Computed values

Mn5Fe (space group Cmmm) / r2SCAN meta-GGA / modulus of rigidity (G) 57 GPa / modulus of elasticity in tension 139 GPa